Computed values

InGaZnO4 (amorphous, surface OH: 6.9 nm⁻²), band of the In-O stretch of OH bonded to Al and In (mixed with the bend of OH bonded to Al and In; the lower in wavenumber of 2 such; one mode per cell) at the reacting site before the step O-H* + O-AlMe2* → (O)2AlMe* + CH4 (earlier: AlMe3 monomer binds at O-H and loses Me as CH4), 1.2 nm² supercell; PBEsol (remark: not checked against measurements; one small patch, and a learned potential made the glass; less sure, as it couples to atoms that were held); infrared intensity (per cell, field normal to the surface) 1.1 km/mol
a bilayer of HfSSe (Se-Hf-S from the bottom) on HfSe2 in AbC BaC stacking, sites lettered from the bottom, anions in capitals, strained to a common lattice; optB86b-vdW (remark: not checked against measurements; sensitive to the choice of valence shells); energy relative to AbC AcB stacking 2.17 meV per unit cell; interlayer spacing between the facing atomic planes 3.123 Å
single S atom adsorbed on W(100); transition-state theory on r2SCAN+rVV10 (remark: this method missed its lab check on barriers; the slab's magnetism may be an artefact); rate per path of hopping in the easiest direction (25 °C) 0.49 s⁻¹; rate per path of hopping in the easiest direction (100 °C) 210 s⁻¹; rate per path of hopping in the easiest direction (250 °C) 200000 s⁻¹; rate per path of hopping in the easiest direction (400 °C) 9e+06 s⁻¹
calcium and tantalum co-doped HfO2, monoclinic P21/c polymorph, 6.25% and 12.5% of cation sites respectively, fully relaxed Hf26Ta4Ca2O64 supercell, one special quasi-random structure; HSE06 on r2SCAN+rVV10 geometries (remark: not checked against measurements); calculated band gap (counting any defect levels) 5.21 eV